1. Eu2SmRu6Sn5 in Immm: PBE+U enthalpy of formation -0.21 eV atom⁻¹
2. cubic AuFe$_{4}$InSe$_{8}$ in F$\bar{4}$3m: r²SCAN (remark: doubtful: it includes the strain energy of another functional's geometry) enthalpy of formation -0.18 eV atom⁻¹
3. Eu2Zn2In in P4/mbm: PBE+U enthalpy of formation -0.29 eV atom⁻¹
4. tetragonal HgPtSb$_{3}$ in I4mm: MACE-MPA-0 (machine-learned potential) (remark: doubtful: it includes the strain energy of another functional's geometry) enthalpy of formation 0.13 eV atom⁻¹